## oxygen vacancy near the a-Y2O3/a-SiO2 interface, 5.3 Å into the amorphous Y2O3 from interface 1, at a site bonded to 3 Y
HSE06 results
remark: one site in one model; this method missed its lab check
+1/0 trap level above the valence band edge of amorphous Y2O3: 4.07 eV
trap depth below the conduction band of amorphous Y2O3, +1/0 transition: 1.08 eV
+1/0 trap level above the valence band edge of amorphous SiO2: 5.69 eV
trap depth below the conduction band of amorphous SiO2, +1/0 transition: 1.78 eV